Simulation summary

SnGe3O8 (Cmmm), neutral O vacancy (site 2 of 3), 24-atom cell
functional: PBEsol
average outward breathing displacement of the defect's nearest neighbours: -0.081 angstrom
max. displacement of host atoms: 0.319 angstrom

Al2 Ga2 N3 P1 (Pmm2, #25), neutral aluminum antisite on the gallium site (Al(Ga)) (next to 4 N), cell size N_atoms = 32
functional: LDA
average outward breathing displacement of the defect's nearest neighbours: -0.048 angstrom
max. displacement of host atoms: 0.049 angstrom